Calculated properties

β-Zr₂N₂S; r2SCAN; mean electron mass 0.43 electron masses
VGeSi in I4mm, no. 107; vdW-DF-cx (remark: doubtful: it includes the strain energy of another functional's geometry); energy of formation -0.27 eV per atom